Simulation summary

- an N dangling bond (backed by two Si) with Se in place of the N near the interface of Si3N4 on the polar faces of Al0.25Ga0.75N, 1.8 Å into the amorphous Si3N4 from interface 2, the N face, (000-1), of Al0.25Ga0.75N against Si3N4: DFT-r2SCAN (remark: one site in one model; not checked against measurements) passivation reaction energy (negative if exothermic) exchanging atoms with trigonal Se and N2 molecules (Fermi level at mid-gap of Al0.25Ga0.75N) -0.93 eV